{"compound": "In2Se3TeZn", "space_group": "P1, triclinic", "system": "free carriers (electrons)", "method": "HSE06 + spin-orbit coupling", "Seebeck coefficient at 300 K (doping 1e+18 per cm³) [μV/K]": -253, "Seebeck coefficient at 300 K (doping 1e+19 per cm³) [μV/K]": -93, "Seebeck coefficient at 300 K (doping 1e+20 per cm³) [μV/K]": -27}
{"compound": "DyInMg", "space_group": "P-62m, hexagonal", "system": "mobile holes (h⁺)", "method": "r2SCAN + spin-orbit coupling", "remark": "The undoped crystal's own electrons and holes change the coefficient by 10 μV/K or more up to 10²⁰ per cm³ at 300 K, up to 10²¹ at 600 K and up to 10²¹ at 900 K, and the second set's often at heavier doping and lower temperature too. Those values, of which some even have their sign reversed, hang on the overlap, and on giving electrons and holes the same relaxation time. r2SCAN can close a real gap. In the DFT code and without spin-orbit coupling, HSE06 gives these bands no gap", "highest power factor over relaxation time (300 K) [×10¹⁰ W/(m K² s)]": 2.8, "highest power factor over relaxation time (600 K) [×10¹⁰ W/(m K² s)]": 5.9, "highest power factor over relaxation time (900 K) [×10¹⁰ W/(m K² s)]": 6.8}
{"compound": "tellurium trioxide", "space_group": "C2/m, monoclinic", "method": "r2SCAN+rVV10 and r2SCAN", "mean longitudinal polar phonon [meV]": 75}
{"compound": "TaCoGe", "space_group": "Pnma", "method": "r2SCAN + spin-orbit coupling", "remark": "The undoped crystal's own electrons and holes change the coefficient by 10 μV/K or more up to 10²¹ per cm³ at 300 K, up to 10²¹ at 600 K and up to 10²¹ at 900 K, and the second set's often at heavier doping and lower temperature too. Those values, of which some even have their sign reversed, hang on the overlap, and on giving electrons and holes the same relaxation time. HSE06 gives these bands no gap", "undoped conductivity over relaxation time (c, 300 K) [×10¹⁸ per Ω m s]": 21, "undoped conductivity over relaxation time (c, 600 K) [×10¹⁸ per Ω m s]": 27, "undoped conductivity over relaxation time (c, 900 K) [×10¹⁸ per Ω m s]": 34}